Relaxed structures from a DFT study of the gas-phase abstraction TaH3Cp2 + Cl → TaH2Cp2 + HCl

They can include metastable forms and fragments. Learned potentials proposed many of the starting structures.

The products' complex (10 C, 1 Cl, 13 H and 1 Ta atoms, doublet), relaxed in ωB97X-D3(BJ):
25
pbc="F F F"
Ta -0.238 0.128 -0.289
C 1.813 1.111 0.321
H 2.714 0.508 0.415
C 0.889 1.397 1.369
H 0.939 1.042 2.397
C -0.113 2.254 0.832
H -0.97 2.646 1.378
C 0.181 2.487 -0.534
H -0.409 3.092 -1.22
C 1.37 1.775 -0.861
H 1.863 1.765 -1.832
C -0.026 -2.071 0.575
H 0.07 -2.237 1.648
C 1.034 -1.852 -0.353
H 2.096 -1.841 -0.115
C 0.466 -1.681 -1.65
H 1.01 -1.506 -2.577
C -0.946 -1.814 -1.522
H -1.67 -1.73 -2.33
C -1.246 -2.052 -0.157
H -2.241 -2.182 0.265
H -1.281 0.703 -1.595
H -1.73 -0.003 1.995
H -1.806 0.346 0.547
Cl -1.768 -0.286 3.292

The reactants' complex (10 C, 1 Cl, 13 H and 1 Ta atoms, doublet), relaxed in ωB97X-D3(BJ):
25
pbc="F F F"
Ta 0.183 0.4 0.029
C -1.626 0.378 1.571
H -1.855 -0.521 2.142
C -0.761 1.424 1.979
H -0.213 1.475 2.917
C -0.735 2.4 0.941
H -0.158 3.322 0.946
C -1.622 1.974 -0.089
H -1.847 2.519 -1.003
C -2.158 0.718 0.29
H -2.866 0.125 -0.288
C 0.656 -1.035 -1.842
H 0.586 -0.703 -2.874
C -0.359 -1.647 -1.081
H -1.372 -1.854 -1.421
C 0.18 -1.984 0.205
H -0.356 -2.49 1.006
C 1.529 -1.582 0.241
H 2.232 -1.733 1.056
C 1.846 -0.999 -1.035
H 2.772 -0.486 -1.288
H 1.467 1.583 -0.196
H 1.382 0.542 1.296
H 0.219 1.274 -1.486
Cl 2.876 -3.099 -2.015
